With r2SCAN+rVV10, we obtain for Br-adsorbed Ir(100) (θ = 10.2 Br/nm², initially adsorbate-free surface) (1.18 nm² cell) (remark: from a provisional projection) a mean Br-Ir ICOHP (added Br bonded to 1 Ir) of -3.24 eV and a mean Br-Ir bond order ICOBI (added Br bonded to 1 Ir) of 0.52.